Mn3Fe2Cr(PO4)6 in No. 1 by r2SCAN+U → mean electron effective mass 1.40 m_e
Sr2BiBr in R-3m by r2SCAN+rVV10 → mean electron effective mass 0.24 m_e
Co3O2F4 in No. 14 by r2SCAN+U → mean electron effective mass 17.00 m_e
lead terbium oxide (Pb2Tb2O7) in No. 227 by DFT-r2SCAN → mean electron effective mass 0.33 m_e
KHC4O4F2 in No. 57 by r2SCAN+rVV10 → mean electron effective mass 1.80 m_e
C13H15NOS2 in No. 4 by r2SCAN+rVV10 → mean electron effective mass 34.00 m_e
cesium rubidium calcium arsenide (CsRbCa2As2) in No. 99 by r2SCAN+rVV10 → mean electron effective mass 0.27 m_e
yttrium rhodium neptunium oxide (YRhNpO6) in No. 163 by DFT-r2SCAN → mean electron effective mass 4.90 m_e
rubidium potassium iridium chloride (Rb2KIrCl6) in No. 164 by r2SCAN+rVV10 → mean electron effective mass 1.50 m_e
CsLi2Br2Cl in No. 63 by r2SCAN+rVV10 → mean electron effective mass 0.40 m_e
cobalt iridium antimonide (Co3IrSb12) in No. 148 by DFT-r2SCAN → mean electron effective mass 0.20 m_e
BaMoO4 in I41/amd by DFT-r2SCAN → mean electron effective mass 1.20 m_e
Sr2SnGeTe4 in P2/m by r2SCAN+rVV10 → mean electron effective mass 0.29 m_e
SnN2I2 in No. 12 by r2SCAN+rVV10 → mean electron effective mass 0.43 m_e
iridium(IV) fluoride in No. 43 by DFT-HSE06 → mean electron effective mass 3.90 m_e
cesium silver erbium chloride (Cs2AgErCl6) in No. 225 by r2SCAN+rVV10 → mean electron effective mass 0.39 m_e
Ho(OH)S in No. 11 by DFT-r2SCAN → mean electron effective mass 1.10 m_e
tungsten(VI) oxytetrafluoride in No. 79 by r2SCAN+rVV10 → mean electron effective mass 7.00 m_e
Rb2BaUSe4 in P2/m by r2SCAN+rVV10 → mean electron effective mass 2.90 m_e
cesium rubidium bromide (Cs4RbBr5) in No. 71 by r2SCAN+rVV10 → mean electron effective mass 0.39 m_e
Tl2SeS4 in No. 12 by r2SCAN+rVV10 → mean electron effective mass 0.32 m_e
protactinium bromide (PaBr3) in No. 2 by r2SCAN+rVV10 → mean electron effective mass 3.20 m_e
potassium barium chloride (K6BaCl8) in No. 225 by r2SCAN+rVV10 → mean electron effective mass 0.46 m_e
CsInGa2Cl8 in P-3 by r2SCAN+rVV10 → mean electron effective mass 0.60 m_e